Computed values

Mg3CdAsSe2I (space group P1) / HLE17 (remark: doubtful) / directional harmonic mean hole mass ⟨1/m_h*⟩⁻¹ 1.071 m_e
cubic Br6PoRb2 (space group Fm-3m) / PBEsol (remark: doubtful) / directional harmonic mean hole mass ⟨1/m_h*⟩⁻¹ 1.694 m_e
orthorhombic Cu2SSe2Si (space group Cmc21) / r2SCAN / directional harmonic mean hole mass ⟨1/m_h*⟩⁻¹ 0.676 m_e / energy of mixing ΔE_mix (reference states: Cu2SiS3 and Cu2SiSe3, both in space group Cmc21) 14.2 meV/atom
monoclinic Cd2Cl6Mg (space group C2/m) / r2SCAN+D4 / directional harmonic mean hole mass ⟨1/m_h*⟩⁻¹ 1.862 m_e
monoclinic ordered CaBiO2I0.25Br0.25Cl0.5 (space group Cm) / PBEsol (remark: doubtful) / directional harmonic mean hole mass ⟨1/m_h*⟩⁻¹ 1.880 m_e
monoclinic H3LiOS (space group C2/m) / rev-vdW-DF2 / directional harmonic mean hole mass ⟨1/m_h*⟩⁻¹ 1.666 m_e
Li2MgZrSe4 (space group P2/m) / HSE06 / directional harmonic mean hole mass ⟨1/m_h*⟩⁻¹ 0.437 m_e
triclinic AgAl2CuS2Te2 (space group P1) / WC / directional harmonic mean hole mass ⟨1/m_h*⟩⁻¹ 0.366 m_e / polycrystalline shear modulus in the Voigt-Reuss-Hill approximation 22.08 GPa / modulus of elasticity (Hill average) 59.61 GPa / maximum zone-centre vibrational frequency of the computational cell 422.1 1/cm / energy of mixing ΔE_mix (reference states: CuAlSTe and AgAlSTe, both in space group Cc) 6.378 meV/atom / Voigt-Reuss-Hill Poisson ratio ν_VRH 0.350
orthorhombic NbO5Ta (space group Pmc21) / r2SCAN (remark: doubtful) / directional harmonic mean hole mass ⟨1/m_h*⟩⁻¹ 4.590 m_e
rhombohedral AcNaPo2 (space group R-3m) / r2SCAN / directional harmonic mean hole mass ⟨1/m_h*⟩⁻¹ 0.525 m_e
triclinic AsHK (space group P1) / r2SCAN (remark: doubtful) / directional harmonic mean hole mass ⟨1/m_h*⟩⁻¹ 1.497 m_e
triclinic HHgI (space group P1), 2D slab, layer number N = 1 / HSE06+D3 (remark: doubtful) / directional harmonic mean hole mass ⟨1/m_h*⟩⁻¹ 3.072 m_e
Sc2GeO5 (space group I41/amd) / MGGAC / directional harmonic mean hole mass ⟨1/m_h*⟩⁻¹ 0.812 m_e
NaAsS2 (space group C2/c) / r2SCAN+rVV10 / directional harmonic mean hole mass ⟨1/m_h*⟩⁻¹ 1.114 m_e
Y2O3 (space group C2/m) / HSE06 / directional harmonic mean hole mass ⟨1/m_h*⟩⁻¹ 0.903 m_e / polycrystalline shear modulus in the Voigt-Reuss-Hill approximation 49.66 GPa / modulus of elasticity (Hill average) 134.3 GPa / single-crystal elastic constant C11 263.7 GPa / single-crystal elastic constant C12 149.1 GPa / single-crystal elastic constant C13 98.91 GPa; vs experimental value: Y2O3 (Ia-3): shear modulus = 67 GPa, Young's modulus = 169 GPa
trigonal Li2Se2Sr (space group P-3m1) / LDA / directional harmonic mean hole mass ⟨1/m_h*⟩⁻¹ 0.504 m_e
BeAg2SnS4 (space group I-4) / r2SCAN / directional harmonic mean hole mass ⟨1/m_h*⟩⁻¹ 0.636 m_e
monoclinic BiO4Y (space group C2/c) / vdW-DF3-opt2 / directional harmonic mean hole mass ⟨1/m_h*⟩⁻¹ 3.491 m_e
rhombohedral Ag3AuIn4O8 (space group R-3m) / LDA (remark: doubtful) / directional harmonic mean hole mass ⟨1/m_h*⟩⁻¹ 0.794 m_e
orthorhombic ordered Rb2AgP0.5As0.5 (space group Amm2) / PBEsol / directional harmonic mean hole mass ⟨1/m_h*⟩⁻¹ 1.540 m_e
monoclinic CaCl2SSr (space group P2/m) / LDA / directional harmonic mean hole mass ⟨1/m_h*⟩⁻¹ 0.970 m_e
orthorhombic ordered In0.5Al0.5S (space group Ima2) / r2SCAN / directional harmonic mean hole mass ⟨1/m_h*⟩⁻¹ 0.605 m_e
orthorhombic As2BiLi12P (space group Imm2) / PBEsol (remark: doubtful: the gap is so narrow that the bands may be inverted) / directional harmonic mean hole mass ⟨1/m_h*⟩⁻¹ 0.386 m_e
orthorhombic BaNOY (space group Pca21) / PBEsol (remark: doubtful) / directional harmonic mean hole mass ⟨1/m_h*⟩⁻¹ 1.210 m_e